First-principles data

rev-vdW-DF2 predicts that the transition state for inward diffusion of Cl at NiSi(111) with mixed Ni/Si termination (axes b < a < c, 1.3 Cl atoms/nm², between its most stable site on the surface and that 2.15 to 4.3 Å deep) (remark: a whole plane shifted sideways, so it may depend on the slab's size; the saddle leads to a state with a displaced host atom) has a height h of Cl above the top atoms of the bare surface of -2.28 Å, a nearest-neighbor Cl–Si distance of 2.35 Å and a Bader charge on Cl of -0.66 e.